Computed values

## Al2PAs [P3m1], -2.4% uniaxial strain along [0001], other dimensions held
PBEsol results
remark: without LO-TO splitting
highest-frequency Γ mode without LO–TO splitting: 430 1/cm

## trigonal Re2Se3Te [P3m1]
PBE+D3(BJ) results
remark: doubtful
volumetric mass density: 9.950 g/cm³
c-axis length: 12.83 Å

## CaMg2Bi2 [P-3m1], -3% uniaxial strain along [11-20]
GW (G0W0@PBEsol) results
calculated min. direct gap: 1.127 eV

## trigonal Ta2VC3 [P-3m1]
PBEsol results
electronic density of states near the Fermi level (within about 0.2 eV): 0.400 states/eV per atom